DFT results

With AM05, we obtain for a neutral Cu vacancy in Cu2CdSnS3Se (Cm) (32-atom cell, from the pure elements) (remark: doubtful: it includes the strain energy of another functional's geometry) an E_form of 0.71 eV. Calculations on neutral As_i in Ni2Y5As (Fmmm, #69) (32-atom simulation cell, with respect to the elemental phases) with DFT (PBEsol) yield an E_form of -1.60 eV. Calculations on a neutral Ti-on-Al antisite in TiTcPtAl (F-43m) (32-atom cell, from the pure elements) with DFT (PBEsol) yield an E_form of 0.26 eV. Calculations on neutral V_Si (site 2 of 2) in TiW2Si2C5 (R3m, #160) (40-atom simulation cell, with respect to the elemental phases) with r2SCAN+D3(BJ)-ATM yield an E_form of 3.75 eV. With DFT (PBEsol), we obtain for a neutral Ti-on-Al antisite in TiMn2Al (Fm-3m) (32-atom cell, from the pure elements) an E_form of 0.42 eV. With DFT (PBEsol), we obtain for neutral V_S in Sc4SeS2 (R-3m, #166) (28-atom simulation cell, with respect to the elemental phases) an E_form of 4.56 eV. With PET-OMat-S (machine-learned potential), we obtain for neutral V_Co (14-fold site) in Al5PtCo2Ru2 (P4mm, #99) (40-atom simulation cell, with respect to the elemental phases) an E_form of 1.27 eV. With DFT-LDA, we obtain for a neutral C interstitial in Ca6Zn5Sn (Immm) (24-atom cell, from the pure elements) (remark: doubtful: it includes the strain energy of another functional's geometry) an E_form of 1.21 eV. Calculations on neutral V_S (site 3 of 8) in SnMo2WS8 (P3m1, #156) (36-atom simulation cell, with respect to the elemental phases) with PET-MAD-S 1.6 (machine-learned potential) (remark: doubtful: it includes the strain energy of another functional's geometry) yield an E_form of -0.58 eV. With DFT (PBEsol), we obtain for a neutral Hg-on-Zn antisite (site 1 of 2) in Hg3Zn2S5 (Cm) (30-atom cell, from the pure elements) an E_form of 1.13 eV. With DFT (PBEsol), we obtain for neutral V_F (site 2 of 2) in AuBa2Te2F2 (P-4m2, #115) (28-atom simulation cell, with respect to the elemental phases) an E_form of 4.63 eV. With DFT (PBEsol), we obtain for neutral V_Sc in Zn2Sc (P-62m, #189) (27-atom host supercell, Sc-rich regime) an E_form of 2.67 eV.